rev-vdW-DF2 predicts that NbMoTe₄ [Cm, monoclinic] has a formation energy of -0.35 eV atom⁻¹.
r2SCAN meta-GGA gives Co₆Ge₂Si [P6̄, hexagonal] (remark: doubtful: it includes the strain energy of another functional's geometry) a formation energy of -0.05 eV atom⁻¹.
DFT-LDA predicts that Ti₂RhGa [Pmmm, orthorhombic] (remark: doubtful: it includes the strain energy of another functional's geometry) has a formation energy of -0.63 eV atom⁻¹.
BLYP predicts that ordered MgS₀.₅Se₀.₂₅Te₀.₂₅ [P3m1, trigonal] (remark: doubtful: it includes the strain energy of another functional's geometry) has a formation energy of -1.40 eV atom⁻¹.